DFT results

| Formula | Case | Method | Remark | Result |
|---|---|---|---|---|
| a Si dangling bond (backed by two Si and one Ge) near the interface of HfO2/SiO2 on Si0.5Ge0.5(001) strained to Si | 0.6 Å into the Si0.5Ge0.5 from interface 4, the lower (001) face of Si0.5Ge0.5 against SiO2, total charge 0, reaction: Si• + H2 → Si-H + H | RPBE + transition-state theory with a kT/h prefactor | one path at one site in one model; the released atom ends up bonded, not free; the same calculation in HSE06 missed its lab check | log10(kf/s⁻¹) with zero-point energy correction at 125 °C 1.3; log10(kf/s⁻¹) with zero-point energy correction at 400 °C 6.3 |
| normal C-C bond near the interface between SiO2 and the polar faces of 4H-SiC (model 4) | 1.1 Å into the 4H-SiC from interface 1, the Si face, (0001), of 4H-SiC against SiO2, total charge 0, reaction: C-C + H2O → C-OH + H-C | HISS + transition-state theory with a kT/h prefactor | one path at one site in one model; not checked against measurements | log10(kf/s⁻¹) with zero-point energy correction at 125 °C -32.0; log10(kf/s⁻¹) with zero-point energy correction at 400 °C -13.4; log10 kr (s⁻¹, ZPE-corrected, T = 125 °C) -13.9; log10 kr (s⁻¹, ZPE-corrected, T = 400 °C) -2.7 |
| V_O near the interface of SiO2 on Si0.75Ge0.25(001), Si0.75Ge0.25 lattice-matched in plane to Si | 0.1 Å into the amorphous SiO2 from interface 1, total charge 0, reaction: Si-Si + HF → Si-F + H-Si | r²SCAN + transition-state theory with a kT/h prefactor | one path at one site in one model; not checked against measurements | log10(kf/s⁻¹) with zero-point energy correction at 125 °C -5.3; log10(kf/s⁻¹) with zero-point energy correction at 400 °C 2.4; log10 kr (s⁻¹, ZPE-corrected, T = 125 °C) -22.5; log10 kr (s⁻¹, ZPE-corrected, T = 400 °C) -7.8 |
| •Ge≡Ge3 defect near the GeO2/Ge(001) interface | 1.5 Å into the Ge from interface 2, total charge +1, reaction: Ge-H → bare Ge + H in a nearby bond | HISS + transition-state theory with a kT/h prefactor | one path at one site in one model; more than one step, with one saddle converged; a carrier stays in the bands, so the reacting atoms have another charge; not checked against measurements | log10(kf/s⁻¹) with zero-point energy correction at 125 °C -11.9; log10(kf/s⁻¹) with zero-point energy correction at 400 °C -1.5 |
| missing O atom near the interface of amorphous SiO2 with amorphous InGaZnO4 | 2.2 Å into the amorphous InGaZnO4 from interface 2, total charge +1, reaction: H in the O vacancy → the vacancy + H on a nearby anion | r²SCAN + transition-state theory with a kT/h prefactor | one path at one site in one model; not checked against measurements | log10(kf/s⁻¹) with zero-point energy correction at 125 °C -1.5; log10(kf/s⁻¹) with zero-point energy correction at 400 °C 4.6 |
| Si0.5Ge0.5(001)/SiO2 interface with Si0.5Ge0.5 pseudomorphically strained to Si | Si dangling bond (backed by two Si and one Ge, a model of the Pb1 centre) near the interface, 1.0 Å into the Si0.5Ge0.5 from interface 1, total charge +1, reaction: Si-H + H on an anion → bare Si + H2 | HSE06 + transition-state theory with a kT/h prefactor | one path at one site in one model; the reactants have a lower arrangement; this method missed its lab check | log10(kf/s⁻¹) with zero-point energy correction at 125 °C 10.4; log10(kf/s⁻¹) with zero-point energy correction at 400 °C 11.7 |
| undercoordinated Si atom with three Si neighbours near the interface of a HfO2/SiO2 stack on Si(001) | 0.6 Å into the Si from interface 4, the lower (001) face of Si against SiO2, total charge 0, reaction: Si• + H2 → Si-H + H | r²SCAN + transition-state theory with a kT/h prefactor | one path at one site in one model; the released atom ends up bonded, not free; an end point may not be fully relaxed; more than one step, with one saddle converged; the same calculation in HSE06 missed its lab check | log10(kf/s⁻¹) with zero-point energy correction at 125 °C 2.2; log10(kf/s⁻¹) with zero-point energy correction at 400 °C 6.8 |
| a regular Si-Si bond near the interface of SiO2 on Si(001) | 0.2 Å into the amorphous SiO2 from interface 2, total charge 0, reaction: Si-Si + H2O → Si-OH + H-Si | r²SCAN+rVV10 + transition-state theory with a kT/h prefactor | one path at one site in one model; the bonds that change differ from those named; an end point may not be fully relaxed; not checked against measurements | log10(kf/s⁻¹) with zero-point energy correction at 125 °C -13.2; log10(kf/s⁻¹) with zero-point energy correction at 400 °C -2.3; log10 kr (s⁻¹, ZPE-corrected, T = 125 °C) -9.6; log10 kr (s⁻¹, ZPE-corrected, T = 400 °C) -0.2 |